Crystal & Symmetry & experiment & Method & Result \\
\hline
La2Au4AgIn & R-3m & - & PBE & calculated density 11.30 g/cm³; ⟨d$_{NN}$⟩ 3.022 angstrom; unit-cell parameter a 4.939 angstrom; length of lattice vector c 26.87 angstrom; average distance from the In site to its 14 nearest neighbors 3.356 angstrom \\
NbYO$_4$ & No. 125 & NbYO4 (β-fergusonite, C2/c): density 5.57 g/cm³ (calculated from cell) & PBEsol & calculated density 5.704 g/cm³; ⟨d$_{NN}$⟩ 1.959 angstrom; unit-cell parameter a 5.318 angstrom; length of lattice vector c 5.059 angstrom; average distance from the Y site to its 4 nearest neighbors 2.333 angstrom \\